r2SCAN+rVV10 gives Cr₄VZr [F4̄3m] a theoretical electronic band gap of 0.00 eV.